DFT results

the reaction HCOOH* → HCOO* + H* on Ru(0001) precovered with 9.8 CO per nm², 1.02 nm² cell
functional: rev-vdW-DF2
O-H distance in the transition state (breaking bond): 1.36 Å
magnitude of the transition state's imaginary frequency (rigid slab): 959 cm-1
net Bader charge on the adsorbate in the transition state: -0.30 e
zero-point correction to the forward barrier: -0.23 eV

Hf0.5Zr0.5O2:Sc (Pca2₁, 6.25% cation-site substitution, 1.56% of O sites vacant for charge balance), (001) film with ε_xx = ε_yy = 0% in the film plane, one Hf15Zr15Sc2O63 SQS supercell, homogeneous reversal via space group Pbcm, O atoms traversing the cation planes
functional: PBEsol
remark: the same calculation in r2SCAN+rVV10 missed its lab check; real films switch at far lower fields
intrinsic coercive field from the path's steepest slope (forward): 17.3 MV/cm
intrinsic coercive field from the path's steepest slope (backward): 16.9 MV/cm